Computed values

Formula  Space group  System  Functional  Remark  Result
outward diffusion of P at the Si-terminated NbSi2(10-12) surface  -  1.0 P atoms/nm², from its most stable site 2.15 to 4.3 Å deep to that up to 2.15 Å deep  rev-vdW-DF2  not checked against measurements; metastable, as a structure with a displaced host atom lies over 1 eV lower; the saddle leads to a state with a displaced host atom; not the effective barrier, as the route passes a lower minimum that would trap the atom  energy of the saddle point relative to the starting site, without zero-point energy 0.02 eV
gallium zinc oxide (amorphous, 1 Ga per 1 Zn)  -  Ga atom (bonded to 4 O at 1.80 to 1.91 Å), melt-quench model no. 3, without defects  DFT-r2SCAN  such values missed their lab check; a learned potential made the glass; the sign means little, as η is near 1  ⁷¹Ga quadrupole coupling C_Q (eQV_zz/h) 14.6 MHz; quadrupolar asymmetry parameter ηQ 0.94
indium gallium oxide (amorphous, 1 In per 2 Ga)  -  In atom (neighbours O at 2.07, 2.08, 2.11, 2.12 and 2.26 Å; nearest metal Ga at 3.02 Å; 2.19 Å from the defect) at an O vacancy (charge +2; the missing O was bonded to 2 In and 1 Ga; nearest metals Ga at 2.1 Å, In at 2.2 Å, In at 2.4 Å, Ga at 2.9 Å and Ga at 3.4 Å)  DFT-r2SCAN  such values missed their lab check, which had only other elements; a learned potential made the glass  ¹¹⁵In nuclear quadrupole coupling constant (C_Q) -224 MHz; quadrupolar asymmetry parameter ηQ 0.47
beta-gallium oxide  C2/m, #12  vacancy–In complex (VGa–InGa), charge -2, spin 1/2, on the Ga site with 4 O at a mean 1.84 Å and the Ga site with 6 O at a mean 2.00 Å, about Cs symmetry, nucleus: Ga with 6 O at 1.93 to 2.06 Å, part of the defect, 3.59 Å from the atom with the most spin  DFT-HSE06  the isotropic part lacks core polarization  ⁶⁹Ga isotropic hyperfine coupling -1.28 MHz; ⁶⁹Ga anisotropic hyperfine parameter b (A∥ = a + 2b) 0.41 MHz
corundum (alumina)  -  Zr–Ca complex (ZrAl–CaAl), charge -1, spin 1/2, about C3 symmetry, nucleus: Al with 6 O at 1.81 to 2.00 Å, 2.89 Å from the atom with the most spin, mean of 3 alike  r2SCAN on HSE06 geometries  the isotropic part lacks core polarization  a_iso(²⁷Al) 6.85 MHz; ²⁷Al anisotropic hyperfine constant b (A∥ = a + 2b) 0.49 MHz
elementary step CH₃OH* → CH₂OH* + H* on CH₂CHCH₂-covered Rh(211) with 2.8 preadsorbed CH₂CHCH₂ per nm²  -  1.07 nm² surface supercell  r2SCAN+rVV10//rev-vdW-DF2  the same calculation in rev-vdW-DF2 missed its lab check on clean surfaces' barriers; the slab's lower magnetic state isn't used  Ea from the adsorbed reactant 0.69 eV; reverse barrier height, Eb,rev, from products at infinite separation on the surface 0.81 eV; ΔETS relative to the clean surface (gas-phase reference for both) 0.46 eV
the aqueous cleavage of the Ge-Si bond of GeH3-SiH3 (a cluster model of SiGe) by NH2O⁻  -  3 further explicit waters, etchant at 1 mol/L, direct path with no adduct  ωB97M-V/SMD//B3LYP-D4  this method missed its lab check  free energy of the pre-reaction complex with respect to the isolated reactants at 25 °C 28.2 kJ/mol; Gibbs free energy of the intermediate (bond cleaved, new group on the central atom) relative to the separated reactants at 25 °C 97.7 kJ/mol; relative free energy of the second transition structure (H transfer) at 25 °C, with the sum of the isolated reactants set to zero 119.7 kJ/mol; Gibbs free energy of the product complex relative to the separated reactants at 25 °C 16.9 kJ/mol
substitutional Ge on the Mo site in amorphous Mo₂C  -  averaged over sites  PBEsol on r2SCAN geometries  not checked against measurements; a learned potential made the glass  E_sub (vs. bulk Ge and bulk Mo) 0.36 eV
Si-centred dangling bond with O₂Si back-bonds near the interface of SiO₂ grown on Si(110)  -  1.4 Å into the amorphous SiO2 from interface 1, total charge 0, reaction: Si• + H2 → Si-H + H  HISS  one path at one site in one model; the same calculation in HSE06 missed its lab check  ΔE_rxn (separated reactants → separated products) 0.63 eV
amorphous Ta2O5 with 4.7 OH per nm²  -  C atom (in C9H24N3Zr; bonded to 3 H and C; one of 3 alike) of the adsorbed product of the step O-H* + Zr(NEtMe)4 → O-Zr(NEtMe)3* + HNEtMe, coverage 0.79 per nm²  PBEsol ΔSCF on r2SCAN+rVV10 geometries  not checked against measurements; one small patch, and a learned potential made the glass; the surface is metastable, as it has a lower form; the product may have lower forms  ΔBE(C 1s) relative to the C bonded to 3 H and C in gaseous tetrakis(ethylmethylamino)zirconium -0.73 eV
amorphous In-Ga-Zn oxide (In:Ga:Zn = 2:1:3)  -  O atom (neighbours Ga at 1.89 Å (which has 4 O), Zn at 1.96 Å (4 O), Zn at 2.07 Å (4 O), In at 2.38 Å (3 O); 3.18 Å from the defect) at an O vacancy (charge 0; the missing O was bonded to 2 In and 2 Zn; nearest metals In at 1.6 Å, Zn at 1.8 Å, In at 2.3 Å, Zn at 2.5 Å and Zn at 3.4 Å)  LAK with a full core hole on r2SCAN geometries  such values missed their lab check; a learned potential made the glass  O K-edge absorption onset shift relative to the same atom without the defect -0.22 eV; O K-edge absorption centroid shift relative to the same atom without the defect -0.01 eV
gallium zinc oxide (amorphous, 1 Ga per 2 Zn)  -  Zn atom (with a share of the trapped electrons; neighbours O at 2.02, 2.06 and 2.10 Å; nearest metal Ga at 2.44 Å; 3.83 Å from the defect) at interstitial H (charge -1; as a hydroxyl; nearest metals Ga at 2.3 Å, Ga at 2.5 Å, Ga at 2.5 Å, Zn at 3.0 Å and Zn at 3.5 Å)  LAK ΔSCF on r2SCAN geometries  not checked against measurements; a learned potential made the glass; metals trap two of the electrons, and in HSE06 such forms are almost never as stable as charge +1; without the cell's charged background, about 0.2 eV higher per unit of positive charge  EB(Zn 2p) − ⟨EB(Zn 2p, defect-free film)⟩ -0.34 eV
gallium nitride (GaN)  F4̄3m, #216  [110] tensile deformation with full transverse and shear relaxation  DFT-r2SCAN  -  volume change at 30% tensile strain 4.7 %; volume change at 32.5% tensile strain 0.4 %
scandium-doped Hf₀.₅Zr₀.₅O₂ in the polar Pca2_1 phase, Sc on 12.5% of cation sites with compensating V_O on 3.12% of O sites  -  εxx = εyy = -2% referred to the polar phase's (001) plane, this phase's own lowest-energy orientation, one SQS realization, Hf₁₄Zr₁₄Sc₄O₆₂  HSE06 on r2SCAN+rVV10 geometries  not checked against measurements; the polar phase is strongly distorted  film energy relative to the polar orthorhombic phase (Pca2_1) film -28.0 meV per formula unit
gas-phase formation of GeCl(OCH₃)₃ and HCl from GeCl₂(OCH₃)₂ and CH₃OH by protonolysis  -  -  transition-state theory with Eckart tunneling on PW6B95-D3(BJ)//ωB97X-D3(BJ)  the same calculation in ωB97M-V missed its lab check on rates  log10 of the high-pressure-limit rate constant (cm³ molecule⁻¹ s⁻¹) at 100 °C -23.2; log10 of the high-pressure-limit rate constant (cm³ molecule⁻¹ s⁻¹) at 200 °C -21.4; log10 of the high-pressure-limit rate constant (cm³ molecule⁻¹ s⁻¹) at 300 °C -20.2; log10 of the high-pressure-limit rate constant (cm³ molecule⁻¹ s⁻¹) at 400 °C -19.3
excess Ru atom in non-crystalline TeO₂  -  charge state q = -1, electron chemical potential at midgap, average over the cells' most stable sites  DFT-r2SCAN  not checked against measurements; a learned potential made the glass  solution energy with bulk ruthenium as the reference state 1.79 eV; insertion energy relative to an isolated Ru atom -4.49 eV
amorphous Zn2SiO4  -  reaction Zn-O + H2 → Zn-H + H-O of one molecule with one Zn-O bond, at one 1.87 Å bond picked as typical, with the attacked Zn bonded to 4 O, and the leaving O to 1 Si and 2 Zn at angles of 111° and 127° to the bond  r2SCAN+rVV10  not checked against measurements; a learned potential made the glass; the search is unsure in glasses with a metal  relative energy ΔE of the reactant complex (free gas + empty glass = 0) -0.10 eV
2H-molybdenum ditelluride  P6₃/mmc, #194  substitutional Ni on the Mo site (NiMo)  r2SCAN+rVV10 with HSE06 band edges  a charge may not be stable; a further charge may be stable; this method missed its lab check  highest stable charge state 2 e
BN  F-43m  Zn on B's site, net spin 2 μB at charge +1 and 1 μB at charge 0  DD-r2SCAN  from an extrapolated curve; such barriers missed their lab check, and real ones can be far lower  classical activation energy for hole capture at charge 0, from the CC diagram 0.01 eV
the reaction W(C6H6)2(g) + 2 SiCl4(g) + 4 H2(g) → WSi2(s) + 2 C6H6(g) + 8 HCl(g)  -  -  rev-vdW-DF2  this method missed its lab check, putting depositions too far uphill  reaction free energy at 200 °C with each gas at 1 bar 0.19 eV; reaction free energy at 300 °C with each gas at 1 bar -0.29 eV
α-cristobalite SiO2(101) with 4.9 single silanols per nm²  -  band of the antisymmetric Si-O stretch of O bonded to two Si (one mode per cell) at the reacting site before the step O-SiMe3* + ZrCp(NMe2)3 → O-Zr(C5H5)(NMe2)2* + SiMe3(NMe2) (earlier: SiMe3(NMe2) binds at O-H and loses NMe2 as HNMe2), 1.6 nm² cell  r2SCAN+rVV10  -  average interatomic distance in the bonds that stretch 1.626 Å; k∥ (Cartesian, interatomic, along the bond) 25.6 eV/Å²
HfOF₂ in amorphous form  -  reaction Hf(C2H5)2* + 2 F* → Hf vacancy + HfF2(C2H5)2(g) at a top Hf atom (originally bonded to 6 F), surface unit cell of 1.39 nm²  r2SCAN+rVV10  not checked against measurements; one site of one small amorphous model  ΔE_des of the etch product 3.21 eV
the reaction Ni(iPr-amd)2(g) + 2 SiH4(g) → NiSi2(s) + 2 CH3CH(CH3)NCHCH3(g) + 2 CH3CN(g) + C2H4(g) + 5 H2(g)  -  iPr-amd: N,N'-diisopropylacetamidinate  optB88-vdW//rev-vdW-DF2  this method missed its lab check, putting depositions too far uphill  electronic contribution to the reaction energy 2.07 eV; reaction free energy at 200 °C with each gas at 1 bar -3.58 eV; reaction free energy at 300 °C with each gas at 1 bar -4.61 eV; reaction free energy at 400 °C with each gas at 1 bar -5.63 eV
otherwise unpassivated InN(112̄0) surface  -  reaction H2O(g) + CH3* → OH* + CH4(g) (exchange with a surface group; the molecule's H atom bonds to the surface group's C atom, and the rest of the molecule stays on the surface) at a surface In atom, adjacent N-H group, surface supercell of 1.40 nm²  RPBE//r2SCAN+rVV10  not checked against measurements  adsorption energy before reaction, E(adsorbed) − E(separated) -0.74 eV; reaction energy from separated reactants to separated products -0.19 eV
CoH(PF₃)₄* + H* → Co(PF₃)₄* + H₂* on CoSi₂(110) (Co/Si termination)  -  -  RPBE//rev-vdW-DF2  this method puts whole depositions too far uphill  reaction energy relative to isolated adsorbed species, without coadsorbate interactions 0.90 eV
molybdenum (Mo)  Im3̄m, #229  Ge solute atom at the (110) surface, surface: vicinal (5 4 1̄) (no reconstruction), step-edge direction: [11̄1], terrace width: 11.5 Å, coverage: 1 Ge per 8.1 Å of step, Ge site: terrace adatom  DFT-PBEsol  converged only to about 0.04 eV  WF shift vs. the pristine surface 0.04 eV
InGaZnO₄ (amorphous, quench rate = 270 K/ps)  -  O atom (bonded to 2 In, 1 Ga and 1 Zn; 3.92 Å from the defect) at an O vacancy with one H 4.0 Å away (charge +1; as H on metal; the missing O was bonded to 1 In and 2 Zn; the metals nearest to the vacant site are Zn at 1.8 Å, In at 2.2 Å, Zn at 2.3 Å, In at 2.8 Å and Ga at 3.1 Å)  DFT-r2SCAN  not checked against measurements; a learned potential made the glass; includes a lasting rearrangement of the glass; without the cell's charged background, about 0.2 eV higher per unit of positive charge; with the core hole its sign may differ  initial-state O 1s core-level shift (CLS) from the mean O binding energy in the defect-free film -0.01 eV; ΔEB(O 1s, initial state) with respect to the same site in the defect-free cell -0.06 eV
magnesium- and titanium-codoped wurtzite GaN, with 8.33% and 8.33% of cation sites occupied, respectively  -  uniform switching path through layered-hexagonal, (0001) film, ε_biax = +2%, one quasirandom Ga₄₀Mg₄Ti₄N₄₈ cell  r2SCAN+rVV10  this method missed its lab check; real films switch at far lower fields  forward-switching intrinsic Ec, from the steepest gradient of the energy–polarization path 28.4 MV/cm; intrinsic Ec from the steepest slope of the path (backward) 27.5 MV/cm
layered hexagonal (held flat) GaN with Mg on 16.7% of the cation sites and Hf on 16.7% of the cation sites  -  clamped to the wurtzite phase's (0001) plane at -2% biaxial strain, one quasi-random Ga32Mg8Hf8N48 cell  r2SCAN+rVV10  not checked against measurements  energy above the wurtzite film 462.5 meV per formula unit
cassiterite (tin dioxide)  -  Zn–F complex (ZnSn–FO), charge 0, spin 1/2, about Cs symmetry, nucleus: Sn with 6 O at 2.01 to 2.08 Å, 4.71 Å from the atom with the most spin  PBEsol on HSE06 geometries  the isotropic part lacks core polarization  Fermi contact term of the ¹¹⁹Sn hyperfine interaction 29.4 MHz; axial component b of the tin-119 hyperfine tensor (A∥ = A_iso + 2b) 0.37 MHz
tungstenite (tungsten disulfide)  P6₃/mmc, #194  vacancy–N complex (VS–NS), 2H polytype, lattice parameters from experiment, C3v defect in the +1 charge state  RPBE  -  mean N–W distance (defect N to 3 W neighbours) 1.952 Å
Mn on Pt's site in free-standing monolayer 1T-PtSe2  -  -  DFT-HSE06  depends on the cell's size; such values missed their lab check  (+/0) defect level above the top of the valence band -0.19 eV; (+/0) defect level below the bottom of the conduction band 2.17 eV; vacuum-aligned ε(+1/0) -6.33 eV